DFT results

[r2SCAN+rVV10 with HSE06 band edges] rhombohedral SrCa8As6 (R-3), arsenic-site carbon (C(As)): ZPL energy for electron capture by the 0 charge state = 1.11 eV, Franck-Condon shift dFC for capture of an electron by a center of charge 0 = 0.39 eV, mean phonon energy ħω for electron capture at q = 0 = 24 meV, Huang–Rhys factor (lower bound) for electron capture in the 0 charge state = 16.7, classical ΔEb for nonradiative electron capture at charge 0 = 0.32 eV, luminescence peak if a centre of charge 0 captures an electron radiatively = 0.71 eV